* zinc-blende aluminum antimonide, ε_biax = +2% in the (111) plane, all other strains zero: PET-OMat-S+D3(BJ) (machine-learned potential) ΔE vs. the undeformed cell 9.270 meV per atom, average of the two in-plane principal stresses (tension taken as positive) 2.435 GPa